| compound | space group | case | functional | remark | result |
|---|---|---|---|---|---|
| C₅H₉O₂N | P2₁/c, No. 14 | - | r2SCAN+rVV10 | - | hole polaron level depth (ε_pol − E_VBM) 1.77 eV; self-trapping energy for holes 0.731 eV |
| M-type yttrium tantalate | - | Ru in an interstitial position (Ruᵢ) | the study of a defect (r2SCAN, against HSE06's band edges) | - | ΔEf of the defect at midgap under optimal growth conditions for its formation 3.00 eV; Ru_i formation energy (EF at midgap, elemental Ru reference) 3.00 eV |
| Cu₂GeTeS₂ | Imm2, No. 44 | Co at the Cu position (Co(Cu)) | the study of a defect (r2SCAN, against HSE06's band edges) | - | ΔEf of the defect at midgap under optimal growth conditions for its formation 0.57 eV |
| monoclinic hafnia | - | Bi at the Hf position (Bi(Hf)) | r2SCAN, against HSE06's band edges | - | donor energy level below the bottom of the conduction band 3.80 eV; defect acceptor level above the valence band edge 1.89 eV; depth ΔE of the deepest defect level from the closer of Ec and Ev 1.89 eV; peak emission energy Eem of the defect 2.83 eV; classical capture barrier 2.08 eV |
| K₂₄Ag₇GaF₄₈ | P1̄, No. 2 | - | r²SCAN | the magnetic order is undecided | magnetization M 0.07 μB/atom |
| NiVO4 | C2/c | neutral O vacancy, O-rich | r²SCAN | - | defect formation enthalpy ΔHf 0.92 eV |
| CaGa₂Te₄ | Cccm, No. 66 | - | r²SCAN | - | K0 28 GPa |
| C15 HfW₂ | Fd3̄m, No. 227 | - | r²SCAN | - | elongation of the Wulff polyhedron 1; equilibrium morphology flatness 1; average surface energy of the equilibrium crystal shape 3.28 J/m2; formation energy ΔEf for a 5 nm crystallite 0.291 eV/atom; equilibrium morphology sphericity 0.98 |